When orthorhombic WMoSe4 [Amm2, No. 38] is calculated with HSE06+D3, the energy per atom referenced to the P-6m2-ordered phase with 0% unlike pairs is -1.876 meV atom⁻¹.